Computed values

fluorinated monoclinic ZrO2(-111), with 18.0 F per nm², reaction Zr(OH)3* + F* + H2O(g) → Zr(OH)4* + HF(g) at a top Zr atom (originally bonded to 6 F; already out on the surface, 6.4 Å from its lattice site), in a rebuilt form of the surface, 1.33 nm² cell by RPBE//r2SCAN+rVV10 (remark: not checked against measurements; a state may be metastable; includes a rearrangement of the surface; the surface has many rebuilt forms, and lower ones may exist; the surface is metastable, as it has a lower form) → reaction energy of the ligand's uptake -0.81 eV
α-AlF3(01-12) carrying one AlF3 adspecies, reaction Al(N2H4)* + N2H4(g) → Al(N2H4)2* at the added Al atom (originally bonded to 5 F), 1.92 nm² cell by r2SCAN+rVV10 (remark: not checked against measurements; a state may be metastable) → reaction energy of the ligand's uptake -1.91 eV
bare bixbyite Sc2O3(111), reaction Sc* + CH3OH(g) → Sc(OCH3)* + H* (on O) at a top Sc atom (originally bonded to 5 O), 1.67 nm² cell by rev-vdW-DF2//r2SCAN+rVV10 (remark: not checked against measurements) → reaction energy of the ligand's uptake -1.75 eV
HfF4 in the amorphous phase, reaction Hf(C2H5)3* + F* + C2H6(g) → Hf(C2H5)4* + HF(g) at a top Hf atom (originally bonded to 6 F), 1.39 nm² cell by r2SCAN+rVV10 (remark: not checked against measurements; one site of one small amorphous model) → reaction energy of the ligand's uptake 3.94 eV
fluorinated anatase TiO2(101) at an F density of 10.3 per nm², reaction Ti(HCOO)2* + F* + HCOOH(g) → Ti(HCOO)3* + HF(g) at a top Ti atom (originally bonded to 4 O and 2 F), 1.16 nm² cell by rev-vdW-DF2//r2SCAN+rVV10 (remark: not checked against measurements) → reaction energy of the ligand's uptake 0.43 eV
ScF3(100) at its fivefold site, reaction Sc(SCH3)2* + F* + CH3SH(g) → Sc(SCH3)3* + HF(g) at a top Sc atom (originally bonded to 5 F), 1.62 nm² cell by ωB97M-V//r2SCAN+rVV10 (remark: not checked against measurements; a state may be metastable; includes a rearrangement of the surface) → reaction energy of the ligand's uptake 0.95 eV
LaCl3(10-10), reaction La* + Cl* + NH3(g) → La(NH2)* + HCl(g) at a top La atom (originally bonded to 8 Cl), 1.96 nm² cell by RPBE//r2SCAN+rVV10 (remark: not checked against measurements) → reaction energy of the ligand's uptake 1.17 eV
(0001) surface of β-Si3N4 covered with 6.0 F/nm² and 6.0 NH/nm², reaction Si* + F* + NH3(g) → Si(NH2)* + HF(g) at a top Si atom (originally bonded to 3 N and 1 F), 1.50 nm² cell by r2SCAN+rVV10 (remark: not checked against measurements) → reaction energy of the ligand's uptake 0.95 eV
fluorinated alpha-Al2O3(0001), 10.2 F/nm², reaction Al* + DME(g) → Al(DME)* (DME = 1,2-dimethoxyethane) at a top Al atom (originally bonded to 3 F and 3 O), in a rebuilt form of the surface, 1.37 nm² cell by RPBE//r2SCAN+rVV10 (remark: not checked against measurements; a state may be metastable; the surface has many rebuilt forms, and lower ones may exist) → reaction energy of the ligand's uptake -0.64 eV
Ni(111) slab with an adatom, reaction NiCl2* + N2H4(g) → NiCl2(N2H4)* at the added Ni atom (originally bonded to 3 Ni), 1.30 nm² cell by rev-vdW-DF2//r2SCAN+rVV10 (remark: not checked against measurements; a state may be metastable) → reaction energy of the ligand's uptake -1.08 eV
HfF4(100) surface with one added formula unit of HfF4, reaction HfI2* + F* + HI(g) → HfI3* + HF(g) at the added Hf atom (originally bonded to 6 F), 1.52 nm² cell by ωB97M-V//r2SCAN+rVV10 (remark: not checked against measurements) → reaction energy of the ligand's uptake 0.46 eV
ZnF2(110), reaction Zn(acnac)* + F* + Hacnac(g) → Zn(acnac)2* + HF(g) (acnac = 4-iminopent-2-en-2-olate) at a top Zn atom (originally bonded to 5 F), 1.65 nm² cell by HSE06-D3(BJ)//r2SCAN+rVV10 (remark: not checked against measurements; a state may be metastable) → reaction energy of the ligand's uptake 0.67 eV
GaF3(01-12) with one added GaF3 unit, reaction Ga* + F* + SiBr4(g) → GaBr* + SiFBr3(g) at the added Ga atom (originally bonded to 6 F), 2.01 nm² cell by HSE06-D3(BJ)//r2SCAN+rVV10 (remark: not checked against measurements) → reaction energy of the ligand's uptake -0.97 eV
AgCl(100), reaction Ag* + Cl* + CH3OH(g) → Ag(OCH3)* + HCl(g) at a top Ag atom (originally bonded to 4 Cl), 1.81 nm² cell by rev-vdW-DF2//r2SCAN+rVV10 (remark: not checked against measurements; the whole slab distorted, so it may not be the real surface) → reaction energy of the ligand's uptake 1.13 eV
ZrF4 in the amorphous phase, reaction Zr* + F* + CH3OH(g) → Zr(OCH3)* + HF(g) at a top Zr atom (originally bonded to 6 F), 1.39 nm² cell by HSE06-D3(BJ)//r2SCAN+rVV10 (remark: not checked against measurements; one site of one small amorphous model) → reaction energy of the ligand's uptake -0.02 eV
CuCl2(001), reaction Cu(PEt3)* + PEt3(g) → Cu(PEt3)2* at a top Cu atom (originally bonded to 4 Cl), 1.67 nm² cell by r2SCAN+rVV10 (remark: not checked against measurements; a lower magnetic state may exist; a state may be metastable; a structure isn't fully relaxed; another spin state is close in energy; includes a change of distant moments; its electronic state is in doubt) → reaction energy of the ligand's uptake -1.20 eV
SnF4(001), reaction SnI* + F* + HI(g) → SnI2* + HF(g) at a top Sn atom (originally bonded to 6 F), 1.65 nm² cell by ωB97M-V//r2SCAN+rVV10 (remark: not checked against measurements; a state may be metastable) → reaction energy of the ligand's uptake 0.79 eV
CaF2(111), reaction Ca* + F* + HCOOH(g) → Ca(HCOO)* + HF(g) at a top Ca atom (originally bonded to 7 F), 1.52 nm² cell by rev-vdW-DF2//r2SCAN+rVV10 (remark: not checked against measurements) → reaction energy of the ligand's uptake 0.18 eV
GaN (0001) slab carrying 0.75 Cl per top Ga, reaction Ga(OiPr)* + Cl* + iPrOH(g) → Ga(OiPr)2* + HCl(g) at a top Ga atom (originally bonded to 3 N and 2 Cl), 1.05 nm² cell by RPBE//r2SCAN+rVV10 (remark: not checked against measurements; a state may be metastable; the polar slab has an unscreened field) → reaction energy of the ligand's uptake 1.69 eV
NiF2(110), reaction Ni* + NH3(g) → Ni(NH3)* at a top Ni atom (originally bonded to 5 F), 1.20 nm² cell by ωB97M-V//r2SCAN+rVV10 (remark: not checked against measurements) → reaction energy of the ligand's uptake -1.75 eV
LiF(100), reaction Li* + F* + Hacnac(g) → Li(acnac)* + HF(g) (acnac = 4-iminopent-2-en-2-olate) at a top Li atom (originally bonded to 5 F), 1.18 nm² cell by RPBE//r2SCAN+rVV10 (remark: not checked against measurements) → reaction energy of the ligand's uptake 1.81 eV
CdF2(111), reaction Cd* + F* + Hacac(g) → Cd(acac)* + HF(g) at a top Cd atom (originally bonded to 7 F), 1.50 nm² cell by HSE06-D3(BJ)//r2SCAN+rVV10 (remark: not checked against measurements) → reaction energy of the ligand's uptake -0.09 eV